DFT results

calcite-type gallium borate by r²SCAN -> bulk modulus 215 GPa
cesium auride (Fm3̄m, No. 225) by r²SCAN -> bulk modulus 10 GPa
SnCuLa₃S₇ (P6₃, No. 173) by r²SCAN -> bulk modulus 57 GPa
Zr8P9Se7 (P4mm) by r2SCAN+rVV10 -> bulk modulus 108 GPa
delafossite AlAuO₂ (R3̄m, No. 166) by r²SCAN -> bulk modulus 195 GPa
LuNaO₂ (R3̄m, No. 166) by r²SCAN -> bulk modulus 98 GPa
TiOs₂Si (Fm3̄m, No. 225) by r²SCAN -> bulk modulus 299 GPa
TaRhO₄ (I4₁md, No. 109) by r2SCAN+rVV10 -> bulk modulus 255 GPa